DFT results

Q: What does PBE give for the Sn_In defect (site 3 of 3) in In3GaO6 (indium gallium oxide) in R3, no. 146 (on 1 of 12 sublattice sites)?
A: The unit-cell parameter a is 5.469 Å, the lattice parameter c is 14.48 Å, the mean dopant-site bond length (CN = 6) is 2.141 Å and the relative change in volume per atom is 0.727 %.

Q: What does r2SCAN give for Lu substituting for Th in ThBiSe in P4/nmm (1 in 8)?
A: The unit-cell parameter a is 4.364 Å, the lattice parameter c is 8.842 Å, the mean dopant-site bond length (CN = 9) is 3.205 Å and the relative change in volume per atom is -0.897 %.

Task: estimate the PBE result for Ba2SnNbO6 in P4/mmm.
Answer: unit-cell parameter a 4.200 Å, lattice parameter c 8.474 Å, ρ 6.468 g/cm³, ⟨dNN⟩ 2.235 Å and average distance from Nb to its 6 nearest neighbors 2.056 Å

Task: estimate the PBEsol result for the C_N defect (site 2 of 4) in Ge2TiSiN4O2 in P1, no. 1 (12.5% C doping).
Answer: unit-cell parameter a 5.217 Å, b 5.531 Å, lattice parameter c 5.533 Å, mean dopant-site bond length (CN = 3) 1.911 Å and relative change in volume per atom 1.510 %

In experiments on Sn (β (white), I41/amd), the density is 7290 kg/m³ (293 K).
Task: estimate the PBEsol result for R8 Sn in R-3.
Answer: unit-cell parameter a 11.28 Å, lattice parameter c 6.582 Å, ρ 6.524 g/cm³, ⟨dNN⟩ 2.848 Å and minimum interatomic distance excluding H atoms 2.848 Å

When Si3N4 (P63/m) is measured, a = 7.608, c = 2.911 Å (hexagonal, 298 K, hexagonal form with the shorter c axis).
Task: estimate the PBEsol result for beta-Si3N4.
Answer: unit-cell parameter a 7.648 Å and lattice parameter c 2.919 Å

Q: What does PBEsol give for the Si_C defect in rock-salt NbC (25% Si doping)?
A: The unit-cell parameter a is 4.626 Å, the mean dopant-site bond length (CN = 6) is 2.313 Å and the relative change in volume per atom is 12.57 %.

Task: estimate the PBEsol result for the As_Ge defect in Si2GeSn in P-4m2, no. 115 (on 1 of 8 sublattice sites).
Answer: unit-cell parameter a 4.099 Å, lattice parameter c 5.762 Å, mean dopant-site bond length (CN = 4) 2.476 Å and relative change in volume per atom 0.503 %

Task: estimate the PBEsol result for As substituting for Te in K3SbTe4 in I-43m (1 in 16).
Answer: unit-cell parameter a 8.363 Å, mean dopant–nearest-neighbour distance 2.558 Å and relative change in volume per atom -1.352 %

Q: What does PBE give for the Ag_Au defect in NaAu2 intermetallic in Fd-3m, no. 227 (on 1 of 16 sublattice sites)?
A: The unit-cell parameter a is 7.940 Å, the mean dopant-site bond length (CN = 6) is 2.801 Å and the relative change in volume per atom is 0.136 %.

Q: What does PBE give for the Cd_Na defect in NaCrO2 (sodium chromium oxide) in C2/m, no. 12 (on 1 of 8 sublattice sites)?
A: The unit-cell parameter a is 5.160 Å, the b is 3.039 Å, the lattice parameter c is 5.721 Å, the mean dopant-site bond length (CN = 6) is 2.412 Å and the relative change in volume per atom is 2.462 %.

Q: What does r2SCAN give for a 2D slab of Ga2TeS?
A: The unit-cell parameter a is 3.865 Å, the ⟨dNN⟩ is 2.470 Å, the thickness t measured between outermost atomic centres is 4.718 Å and the average distance from Te to its 3 nearest neighbors is 2.610 Å.